HSE06+D3 gives alpha-tetrafluoromethane in C2/c (2 GPa) a lowest optical phonon at the zone centre (negative if imaginary) of 56.01 cm⁻¹.